First-principles data

PBE+D4 run on In2S3 (indium sulfide), nanosheet, constrained to the Sb2S3 lattice finished: directionally averaged hole effective mass (harmonic mean) = 0.621 mₑ
DFT (PBEsol) run on InGaZnO4 (IGZO) (R3m) (remark: doubtful) finished: directionally averaged hole effective mass (harmonic mean) = 1.008 mₑ
DFT (PBE) run on ZnCdC4N4S4 (I-4), +2.4% [001] uniaxial strain, lateral dimensions fixed finished: directionally averaged hole effective mass (harmonic mean) = 5.744 mₑ
DFT (PBEsol) run on In2AlScO6 (R3), biaxial ε∥ = +2.4%, (10-10) plane (remark: doubtful) finished: directionally averaged hole effective mass (harmonic mean) = 2.663 mₑ
vdW-DF-C09 run on AlB3N3P (Cm) (remark: doubtful) finished: directionally averaged hole effective mass (harmonic mean) = 0.449 mₑ
revTPSS run on SnZrPb2O6 (R3m) finished: directionally averaged hole effective mass (harmonic mean) = 0.848 mₑ
DFT (r2SCAN) run on alpha-LiH2N, biaxial ε∥ = -4.5%, (110) plane (remark: doubtful: two programs disagree under PBEsol) finished: directionally averaged hole effective mass (harmonic mean) = 4.334 mₑ
GFN1-xTB (tight binding) run on B2NP (P-4m2) finished: directionally averaged hole effective mass (harmonic mean) = 0.403 mₑ, Hill-averaged shear modulus GH = 190.8 GPa, VRH-averaged elastic modulus E = 450.6 GPa, elastic modulus C11 = 512.4 GPa, elastic modulus C12 = 48.36 GPa
DFT (PBE) run on Tl3BrI2 (P4/mmm) finished: directionally averaged hole effective mass (harmonic mean) = 0.699 mₑ
DFT (PBE) run on 3C-silicon carbide (F-43m), +1.5% [110] uniaxial strain, lateral dimensions fixed finished: directionally averaged hole effective mass (harmonic mean) = 0.486 mₑ, strain-induced change in total energy = 3.110 meV/atom, axial stress under uniaxial loading (tensile positive) = 7.101 GPa; vs expt.: unstrained SiC (3C, F-43m): hole mass 0.45 m_e
PBEsol+D3(BJ) run on LiSe2O2Cl (Imm2) finished: directionally averaged hole effective mass (harmonic mean) = 1.088 mₑ
DFT (PBEsol) run on Ga4InN5 (I-4) finished: directionally averaged hole effective mass (harmonic mean) = 0.286 mₑ, Hill-averaged shear modulus GH = 92.35 GPa, VRH-averaged elastic modulus E = 235.7 GPa, elastic modulus C11 = 275.1 GPa, elastic modulus C12 = 110.4 GPa
DFT (r2SCAN) run on ZnH2O2, sheet (remark: doubtful) finished: directionally averaged hole effective mass (harmonic mean) = 1.308 mₑ
revPBE run on SiSn (F-43m), uniaxial strain ε = -1% along [111] (remark: doubtful: the gap is so narrow that the bands may be inverted) finished: directionally averaged hole effective mass (harmonic mean) = 0.041 mₑ
r2SCAN+rVV10 run on Pd3Mg2O8 (P6_3mc) (remark: doubtful: the k-points may have missed a band edge, or a crossing of bands) finished: directionally averaged hole effective mass (harmonic mean) = 4.057 mₑ
DFT (PBE) run on GeSiO4 (P21/c), +2.4% biaxial strain in the (010) plane finished: directionally averaged hole effective mass (harmonic mean) = 1.473 mₑ, strain-induced change in total energy = 14.24 meV/atom, ⟨σ∥⟩ (tension positive) = 10.69 GPa
LAK run on InSbSe2Te (R3m) finished: directionally averaged hole effective mass (harmonic mean) = 0.503 mₑ
WC run on löllingite-type ruthenium diarsenide, biaxial ε∥ = +3%, (001) plane (remark: doubtful) finished: directionally averaged hole effective mass (harmonic mean) = 1.099 mₑ
DFT (r2SCAN) run on GeSi7C8 (R3m), +1.6% biaxial strain in (0001), no Poisson relaxation finished: directionally averaged hole effective mass (harmonic mean) = 0.618 mₑ, strain-induced change in total energy = 9.987 meV/atom, ⟨σ∥⟩ (tension positive) = 9.164 GPa
DFT (PBEsol) run on Cd2Al3GaS8 (C2), +1.5% biaxial strain in the (010) plane (remark: doubtful) finished: directionally averaged hole effective mass (harmonic mean) = 2.064 mₑ
PW91 run on InScO3 (R3c), constrained to the ScBiO3 lattice (remark: doubtful) finished: directionally averaged hole effective mass (harmonic mean) = 0.873 mₑ
PBE+D3 run on ZnSiO3 (zinc metasilicate) (R32) (remark: doubtful) finished: directionally averaged hole effective mass (harmonic mean) = 1.294 mₑ
DFT (LDA) run on HgCdMgSe3 (P3m1) finished: directionally averaged hole effective mass (harmonic mean) = 0.102 mₑ, Hill-averaged shear modulus GH = 13.13 GPa, VRH-averaged elastic modulus E = 36.54 GPa, elastic modulus C11 = 81.75 GPa, elastic modulus C12 = 49.63 GPa
optB88-vdW run on MgCrO4 (Cmcm), -1% uniaxial strain along [001] finished: directionally averaged hole effective mass (harmonic mean) = 2.082 mₑ